With vdW-DF-cx, we obtain for the Mo-Rh-Co compound MoRhCo2 (P3m1) a net moment of 0.6 μB per atom. Calculations on strontium manganese oxide (SrMn7O12) (Im-3) with PBE+U yield a net moment of 1.4 μB per atom. Calculations on Mn3TeO6 (R-3) (-2.25% biaxial strain in the (11-20) plane, other dimensions held) with PBEsol (remark: not the ground state) yield a net moment of 1.5 μB per atom. Calculations on manganese silicon nitride (MnSiN2) (Pna21) (-0.5% equibiaxial strain in (010)) with r2SCAN yield a net moment of 0.0 μB per atom. With PBE, we obtain for lead ferrotantalate (Pb2FeTaO6) (P4/mmm) a net moment of 0.4 μB per atom. With r²SCAN+rVV10, we obtain for monoclinic MnS4Sb2 (C2/m) (-0.75% equibiaxial strain in (001)) a net moment of 0.7 μB per atom. With LDA, we obtain for manganese monotelluride (MnTe) (P63/mmc) (sheared by +3.38% between the [0001] and [11-20] axes) a net moment of 0.0 μB per atom. With PBE, we obtain for scandium chromium silicide (ScCrSi) (Amm2) a net moment of 0.0 μB per atom. Calculations on hafnium chromium nitride (Hf2CrN3) (P-3m1) (+3% equibiaxial strain in (0001)) with PBE+rVV10L yield a net moment of 0.2 μB per atom. Calculations on strontium magnesium rhenium sulfide (Sr2MgReS6) (I4/m) with PBE yield a net moment of 0.1 μB per atom. Calculations on the Fe-Co-Ni compound Fe2CoNi (P4/mmm) with PBE yield a net moment of 1.8 μB per atom. With RPBE, we obtain for strontium nickel molybdenum selenide (Sr2NiMoSe6) (Fm-3m) a net moment of 0.2 μB per atom. Calculations on the Mn-Co-Ni compound Mn3Co2Ni (P4/mmm) with PBE yield a net moment of 2.1 μB per atom. With WC, we obtain for FeCo5 (P-3m1) a net moment of 1.8 μB per atom. With HSE03, we obtain for VSn2S6 (P-3m1) a net moment of 0.1 μB per atom. With r²SCAN+rVV10, we obtain for the Cr-Fe-Sn compound Cr3Fe3Sn2 (Amm2) (remark: doubtful) a net moment of 1.0 μB per atom. Calculations on barium cobalt aluminum fluoride (BaCoAlF7) (C2/c) with PBE+U yield a net moment of 0.3 μB per atom. Calculations on Cd2Fe2OF6 (Fd-3m) with PBE+U yield a net moment of 0.0 μB per atom. With HSE06, we obtain for PtSSe3V (P3m1) a net moment of 0.2 μB per atom. With HSE06, we obtain for manganese monoselenide (MnSe) (R-3m) a net moment of 0.0 μB per atom. With LDA+U, we obtain for lithium iron oxide (Li2FeO3) (Cmc21) (-1% equibiaxial strain in (100)) a net moment of 0.0 μB per atom. With r2SCAN, we obtain for cobalt titanium fluoride (CoTiF6) (Fm-3m) (-4.5% equibiaxial strain in (001)) (remark: not the ground state) a net moment of 0.4 μB per atom. Calculations on titanium chromium nitride (Ti2CrN3) (P-3m1) (sheared by +4.5% between the [1-100] and [0001] axes) with SCAN yield a net moment of 0.4 μB per atom. With r2SCAN, we obtain for the Mn-Fe-Co-Ni compound MnFeCo3Ni3 (R-3m) a net moment of 1.7 μB per atom. Calculations on Li3CrFe4O8 (C2/m) with PBE+U yield a net moment of 0.1 μB per atom. Calculations on Mn2CoPdGe2 (P-6m2) (on the lattice of Mn2CoNiGe2) with PBEsol yield a net moment of 0.9 μB per atom. Calculations on strontium iron phosphide (SrFe5P3) (Cmcm) with PBE yield a net moment of 0.6 μB per atom. Calculations on Cu2O4Si (I41/amd) (+1.6% equibiaxial strain in (001)) with PBE yield a net moment of 0.3 μB per atom. With r2SCAN, we obtain for Ag5Ni3O10Sb2 (P-1) a net moment of 0.1 μB per atom. Calculations on iron monosulfide (FeS) (I-4m2) with HSE06 yield a net moment of 0.0 μB per atom. Calculations on CuP2Se6V (C2) with LDA yield a net moment of 0.2 μB per atom. Calculations on CrNiSe2 (P-3m1) with PBEsol yield a net moment of 0.6 μB per atom.